Crystal  Space group  System  Functional  Result
Cd6Se5Te  R3, No. 146  +2% uniaxial deformation along [0001]  bond-order (force field)  strain energy 2.007 meV atom⁻¹; uniaxial stress σ (positive in tension) 1.198 GPa
Ge2SiN4  I-42d  +2% biaxial strain in the (001) plane  MACE-MPA-0 (machine-learned potential)  average volume per atom 11.3 Å³/atom
hcp Y  P63/mmc  +2.4% biaxial strain in the (0001) plane, other dimensions held  PBEsol  N(E) within ~0.2 eV of E_F 1.917 states/eV per atom; mean carrier speed at the Fermi energy 2.705 10⁵ m/s; strain energy 10.44 meV atom⁻¹; average in-plane normal stress (+ tensile, − compressive) 2.259 GPa
MgZnF4  Cmmm, No. 65  shear strain of +4.5% between the [010] and [001] directions  PBE  strain energy 3.109 meV atom⁻¹; shear stress 1.873 GPa